Ca6ZrS8 in Fm-3m, No. 225 was studied in r2SCAN, where its magnetization M equals 0.00 μB per atom.